Q: What does optB88-vdW give for VFe2ZnN (P4/mmm) (remark: not the ground state)?
A: The D(E) averaged from about 0.2 eV below to about 0.2 eV above E_F is 1.132 states/eV per atom, the spin polarization near E_F is 14.47 % and the largest local magnetic moment (spin contribution) is 1.093 μB.

Q: What does MACE-MPA-0 (machine-learned potential) give for Ba3SiSeS3O (R3m)?
A: The c44 is 15.02 GPa, the maximum phonon frequency at Γ (simulation cell) is 849.2 1/cm, the formation energy referenced to the R3m phases of Ba3SiS4O and Ba3SiSe4O is -1.435 meV atom⁻¹, the Poisson's ratio (Voigt–Reuss–Hill average) is 0.311, the longitudinal wave speed c_L in a polycrystal is 3.964 km/s and the polycrystalline transverse sound velocity is 2.075 km/s.

Task: estimate the MACE-MPA-0 (machine-learned potential) result for Sc2Zn3Ge (R-3m).
Answer: V/N 16.9 A^3/atom

Q: What does r²SCAN give for La2SeSO6Cl2 (Pm)?
A: The mass per unit volume is 3.321 g cm⁻³, the mean nearest-neighbour (NN) spacing is 1.942 Å, the lattice parameter along the a axis is 5.683 Å, the lattice parameter b is 7.295 Å, the lattice parameter c is 6.715 Å and the β (conventional cell) is 93.72 degrees.